{"compound": "B2S2O9", "space_group": "C2", "system": "2D slab, 1 layer", "method": "r²SCAN+D3(BJ)", "electron affinity [eV]": 1.93}
{"compound": "Pt4Ni4Ga", "space_group": "I4/mmm", "method": "DFT-LDA", "near-Fermi-level density of states (DOS, window half-width ≈ 0.2 eV) [states/eV per atom]": 1.331, "max. atomic spin moment ms [μ_B]": 0.000}